Calculated properties

We ran HSE06 on Ge2 Mg1 Pd1 Sr1 (space group I-4m2) and found that its density of states within about 0.4 eV of the Fermi level is 0.289 states/eV per atom. When a neutral Sn vacancy (site 2 of 3) in Ba2AgZn3Sn4 (space group P-4m2) (30-atom cell) is calculated with HSE06, the density of states within about 0.4 eV of the Fermi level is 0.258 states/eV per atom. We ran r2SCAN on a free-standing 2D crystal of Nb3 Se8 W1 and found that its density of states within about 0.4 eV of the Fermi level is 0.496 states/eV per atom. When S substituting for O (site 2 of 3) in Ru2O5 (space group C2/c) (1 in 20) is calculated with r2SCAN, the density of states within about 0.4 eV of the Fermi level is 0.615 states/eV per atom. We ran OFR2 on Bi1 Te1 Y2 (space group R-3m) and found that its density of states within about 0.4 eV of the Fermi level is 0.447 states/eV per atom. When a Cd_Ca center in Ca1 Ge2 Rh2 Sr1 (space group P4mm) (1 out of 4) is calculated with r2SCAN+D3(BJ)-ATM+SOC, the density of states within about 0.4 eV of the Fermi level is 0.494 states/eV per atom. We ran SOGGA on Co2 Ge1 La2 Si1 (space group P4mm) (remark: doubtful: the average over energy may be far from the value at the Fermi level itself, and can even change the other way) and found that its density of states within about 0.4 eV of the Fermi level is 0.722 states/eV per atom and its spin polarisation near the Fermi level is 12.96 %. When Ir substituting for Co in Co2ZrSi2 (space group I4/mmm) (25% Ir) is calculated with HSE06, the density of states within about 0.4 eV of the Fermi level is 0.302 states/eV per atom. When a V_Al (q = 0) center in Al1 Cu2 Pt2 (space group R-3m) (supercell of 35 atoms) is calculated with LDA, the density of states within about 0.4 eV of the Fermi level is 0.573 states/eV per atom. When P1 V3 (space group Pm-3n) is calculated with LAK, the density of states within about 0.4 eV of the Fermi level is 0.681 states/eV per atom. We ran r2SCAN on an In_Sn center in Heusler NbNi2Sn (1 out of 8) and found that its density of states within about 0.4 eV of the Fermi level is 0.560 states/eV per atom. We ran PBEsol on a F_O center in rhombohedral LaCuO3 (1 out of 24) and found that its density of states within about 0.4 eV of the Fermi level is 0.268 states/eV per atom. When a P_Sb center in Cd1 Sb2 (space group P-3m1) (1 out of 18) is calculated with LDA, the density of states within about 0.4 eV of the Fermi level is 0.424 states/eV per atom. We ran r2SCAN+SOC on a V_Cu (q = 0) center (next to 12 Cu) in Cu7 Ge1 (space group Fm-3m) (supercell of 32 atoms) and found that its density of states within about 0.4 eV of the Fermi level is 0.270 states/eV per atom. We ran LDA on a neutral N vacancy (next to 4 Ga) in Ga3BN2P2 (space group P3m1) (32-atom cell) and found that its density of states within about 0.4 eV of the Fermi level is 0.112 states/eV per atom. We ran WC on A15 Ta3Sn (remark: doubtful: the average over energy may be far from the value at the Fermi level itself, and can even change the other way) and found that its density of states within about 0.4 eV of the Fermi level is 1.035 states/eV per atom. We ran HSE06 on an Ir_W (q = 0) center in Ir3 W1 (space group Pm-3m) (supercell of 32 atoms) and found that its density of states within about 0.4 eV of the Fermi level is 0.494 states/eV per atom. We ran r2SCAN+SOC on Au1 Bi4 Pd1 (space group P21/c) and found that its density of states within about 0.4 eV of the Fermi level is 0.447 states/eV per atom. When Mn substituting for Cu in UCu4Al8 (space group I4/mmm) (1 in 8) is calculated with r2SCAN, the density of states within about 0.4 eV of the Fermi level is 0.438 states/eV per atom, the spin polarisation near the Fermi level is 12.04 %, the net spin moment of the cell is 8.375 μB and the largest spin moment on one atom is 2.737 μB. We ran optB88-vdW on a Ge_S center in 1T-niobium(IV) sulfide (1 out of 18) and found that its density of states within about 0.4 eV of the Fermi level is 0.530 states/eV per atom. We ran LDA on Ti4ZnGe7 (space group I-4m2) and found that its density of states within about 0.4 eV of the Fermi level is 0.400 states/eV per atom. We ran TM on Ag1 Al6 Cu3 (space group P3m1) and found that its density of states within about 0.4 eV of the Fermi level is 0.283 states/eV per atom. When a Pd_Cu (q = 0) center (site 6 of 7) in Cu13 Pd3 (space group Amm2) (supercell of 32 atoms) is calculated with HSE06, the density of states within about 0.4 eV of the Fermi level is 0.235 states/eV per atom. When a Se_Bi center (8-fold site) in Bi2 O6 Ru1 (space group C2/m) (1 out of 8) is calculated with r2SCAN, the density of states within about 0.4 eV of the Fermi level is 0.367 states/eV per atom.